Simulation summary

PBEsol on HSE06 geometries predicts that the Fe interstitial in diamond cubic silicon (charge +1, spin 3/2, about C3v symmetry, nucleus: Si with 4 Si at 2.35 to 2.42 Å and 1 Fe at 2.43 Å, 2.43 Å from the atom with the most spin, mean of 3 alike) has a spin density integrated over the atom's Voronoi cell of 0.060 electrons.